Computed values

| Compound | Space group | Case | Theory | Density of states within about 0.2 eV of the Fermi level [states/eV per atom] |
|---|---|---|---|---|
| Zn4Cu2Mg(0001) surface | R-3m, no. 166 | 18.5 Å film | PBEsol | 0.272 |